ordered TaW0.5Mo0.5 in Fm-3m, neutral tungsten-on-molybdenum antisite, 32-atom cell, from the pure elements; r²SCAN+SOC; E_f: 0.2 eV
Pd3Nb13 in Amm2, substitutional molybdenum impurity at the niobium site (site 5 of 7), 1 in 26; PBEsol; ΔE_sub: 0.2 eV